DFT results

| compound | symmetry | functional | remark | excess enthalpy over a mechanical mixture of Cmmm V5Pd and Cmmm Ta5Pd [meV per atom] |
|---|---|---|---|---|
| Ta4VPd | Amm2, #38 | DFT (LDA) | doubtful: it includes the strain energy of another functional's geometry | 15.09 |